Simulation summary

Task: estimate the PBE result for GaAl2SbAs2 in I-4m2.
Answer: formation energy -0.30 eV/atom

Task: estimate the rev-vdW-DF2 result for CuAlSe2 in Amm2.
Answer: longest distance from Al to its first shell of neighbours 2.616 Å